{"formula": "Ti1 V4 W1", "sg": "No. 12", "case": "(30-1) face", "xc": "r²SCAN", "work function [eV]": 3.72}